First-principles data

## TiMnB3 (Cmcm)
r2SCAN results
bulk elastic modulus: 240 GPa

## C8 Sc15 V1 (P3m1, No. 156)
PBEsol results
ΔH<sub>f</sub>: -0.44 eV/atom

## Be1 Mg1 Te2 (I-42d, No. 122), neutral Mg vacancy
r2SCAN results
vacancy-induced change in total magnetic moment: 0.00 Bohr magnetons

## C12 Rh5 Y8 (C2/m, No. 12), (110) facet
r2SCAN results
WF: 3.39 eV

## Ni8 Ta5 (R-3m, No. 166), (01-12) facet, treated as non-magnetic
r2SCAN results
WF: 4.62 eV

## Bi3 Ge1 Se6 (Cmc2<sub>1</sub>, No. 36), (350) facet
r²SCAN+rVV10 results
remark: perhaps lowered by a distortion
surface energy σ: 0.31 J m⁻²

## B2 YMg, (110) facet
r2SCAN results
surface energy σ: 1.05 J m⁻²

## LiNdTiO4 (P4/nmm)
r2SCAN results
G-modulus: 63 GPa
Young's modulus: 163 GPa